Calculated properties

| crystal | space group | system | theory | remark | result | measured |
|---|---|---|---|---|---|---|
| antifluorite dilithium selenide | - | - | HSE06@PBE | - | calculated smallest direct gap 4.269 eV | - |
| SrCuO2 | Cmcm | ε_biax = -1.5% in the (001) plane | PET-OMAD-S (machine-learned potential) | - | volume 13.7 Å³/atom | - |
| CdInS2Br | C2/m | - | r²SCAN+D3(BJ) | doubtful: it includes the strain energy of another functional's geometry | formation energy -0.92 eV/atom | - |
| Ca3Ni2O6 | R-3c | - | r2SCAN meta-GGA | - | largest spin moment on one atom 1.640 μB | - |
| GaAl7N8 | P3m1 | at 1.5 GPa | DFT (PBE) | - | calculated smallest direct gap 3.420 eV | - |
| Al4PAsSb2 | Cm | - | r2SCAN meta-GGA | - | volume 25.4 Å³/atom | - |
| zinc-blende GaSb | F-43m | - | r2SCAN meta-GGA | - | Poisson's ratio (Hill average) 0.247; Vickers hardness (empirical estimate) 4.810 GPa; longitudinal speed of sound in a polycrystal 4.146 km/s; transverse speed of sound in a polycrystal 2.404 km/s; elastic Debye temperature 259.0 K | Poisson's ratio = 0.3 (sphalerite), Knoop hardness = 450 kgf/mm² (300 K), longitudinal speed of sound = 4.26 km/s (298 K), transverse speed of sound = 2.52 km/s, Debye temperature = 265 K |
| ordered ZnS0.2Se0.8 | R3m | ε_biax = +1% in the (0001) plane, all other strains zero | DFT (PBEsol) | - | hole mass (harmonic mean over directions) 0.244 m_e; energy relative to the unstrained cell 1.455 meV/atom | - |